LiAg2 (P-3m1); optB88-vdW; lowest optical phonon at the zone centre (negative if imaginary) 48.61 cm⁻¹
TiSiS4 (P-4m2, tetragonal); r2SCAN+rVV10; lowest optical phonon at the zone centre (negative if imaginary) 41.31 cm⁻¹
Ge3As4 (I-43d), -0.8% biaxial strain in the (001) plane; DFT-PBEsol; lowest optical phonon at the zone centre (negative if imaginary) 39.06 cm⁻¹
Ga3PAs2 (I-4m2, tetragonal); DFT-PBE; lowest optical phonon at the zone centre (negative if imaginary) 72.90 cm⁻¹
LiCuIBr (R3m, rhombohedral); DFT-PBE; lowest optical phonon at the zone centre (negative if imaginary) 31.45 cm⁻¹
BiSbTe3, two-dimensional crystal; DFT-PBEsol; lowest optical phonon at the zone centre (negative if imaginary) 42.81 cm⁻¹
NiTi (P21/m), -4.5% biaxial strain in the (010) plane; MEAM (force field) (remark: doubtful: it relaxed to a cell whose proportions differ from the given one's by over 8%); lowest optical phonon at the zone centre (negative if imaginary) 195.5 cm⁻¹
InGaN2 (Pmc2_1, orthorhombic), under uniaxial strain of +1.5% in the [010] direction; GFN1-xTB (tight binding); lowest optical phonon at the zone centre (negative if imaginary) 68.61 cm⁻¹